Calculated properties

Compound; Space group; System; Method; Remark; Result
gaseous BMe2(NHMe); -; name: dimethyl(methylamino)borane; ωB97M-V//ωB97X-D3(BJ); -; E(cation//cation) − E(cation//neutral) -0.48 eV
diamond cubic Si; Fd-3m; Gd on Si's site; DD-RSH-CAM; -; "closest gadolinium–silicon distance, charge state +1 2.71 Å; displacement of Gd from the lattice site in charge state +1 1.07 Å; closest gadolinium–silicon distance, charge state 0 2.72 Å; displacement of Gd from the lattice site in charge state 0 1.07 Å; closest gadolinium–silicon distance, charge state -1 2.74 Å; displacement of Gd from the lattice site in charge state -1 1.05 Å"
β-Ga2O3; C2/m, No. 12; As_i diffusion, path: the lowest for long-range travel along one line, charge +3; r²SCAN; "a rival form or path lies close; not checked against measurements"; "migration barrier at a hydrostatic volumetric strain of -1.5% 0.695 eV; migration barrier at a hydrostatic volumetric strain of +1.5% 0.925 eV; migration barrier Em (ε_biaxial = -2%, (001) plane) 0.067 eV; migration barrier Em (ε_biaxial = +2%, (001) plane) 1.448 eV; migration energy at -1% strain under uniaxial stress along [100] 0.701 eV; migration energy at +1% strain under uniaxial stress along [100] 0.920 eV"
a-In-Ga-O (cation ratio In:Ga = 1:1); -; "H atom (neighbours In at 1.77 Å (which has 4 O); nearest O at 2.58 and 2.85 Å) at interstitial H (charge -1; as H on metal; nearest metals In at 1.8 Å, Ga at 2.7 Å, In at 2.8 Å, Ga at 2.9 Å and Ga at 3.1 Å)"; LAK on r2SCAN geometries; "such values missed their lab check, which had only other elements; a learned potential made the glass; usually not the lowest form at this charge"; "²H quadrupolar coupling constant (C_Q) 0.054 MHz; asymmetry parameter η of the electric field gradient tensor 0.04"
ordered Hf0.5Zr0.5O2; Pc, No. 7; Al_Zr–V_O, ordered phase of the alloy, minimum-energy defect configuration at each q; HSE; "the supercell may bias an open shell's anisotropy; not checked against measurements"; "ΔEf (q = 0) at a hydrostatic volume change ΔV/V0 = -1.5% -155 meV; ΔEf (q = 0) at a hydrostatic volume change ΔV/V0 = +1.5% 131 meV; ΔE_form (-2% biaxial strain, (001) plane, q = 0) -244 meV; ΔE_form (+2% biaxial strain, (001) plane, q = 0) 59 meV; change in defect formation energy at -1% strain under uniaxial stress along [100], charge state 0 -18 meV; change in defect formation energy at +1% strain under uniaxial stress along [100], charge state 0 -2 meV"
gaseous HfHCl2; -; name: dichlorohydridohafnium; ωB97X-D3(BJ); -; "harmonic frequency 1 of 6 (lowest to highest) 80 cm⁻¹; harmonic frequency 2 of 6 (lowest to highest) 118 cm⁻¹; harmonic frequency 3 of 6 (lowest to highest) 369 cm⁻¹; harmonic frequency 4 of 6 (lowest to highest) 378 cm⁻¹; harmonic frequency 5 of 6 (lowest to highest) 518 cm⁻¹; harmonic frequency 6 of 6 (lowest to highest) 1485 cm⁻¹"
SiH2/a-HfO2 with 6.7 surface OH groups per nm²; -; undissociated, 0.84 molecules/nm²; HSE06-D3//r2SCAN+rVV10; "not checked against measurements; one small patch, and a learned potential made the glass; at best metastable, as a reacted form is lower in r2SCAN+rVV10; a bond of the surface opens"; adsorption energy (negative if bound) -1.05 eV
midway position of the rigid shift by 1/6[11-2] across (111) in a random face-centred cubic Ag0.917Mg0.083 alloy; -; unsegregated; PBEsol on r2SCAN geometries; not checked against measurements; generalized stacking fault energy (GSFE) 113 mJ/m²